Calculated properties

Q: What does HSE12 give for ordered W0.5Mo0.5Al (space group Cmmm)?
A: The calculated energy band gap is 0.0 eV.

Task: estimate the PBEsol result for Nb3Te (space group Pm-3n).
Answer: average volume per atom 18 Å³ per atom

Q: What does PBEsol give for K2MgHfTe4 (space group I-42m)?
A: The conduction-band effective mass is 1.11 m_e.

Q: What does r²SCAN0 give for AuGaTe2 (space group I-42d) (under uniaxial strain of +3.6% in the [110] direction, other dimensions fixed)?
A: The energy relative to the unstrained structure is 10.84 meV per atom and the uniaxial tensile stress (negative in compression) is 3.122 GPa.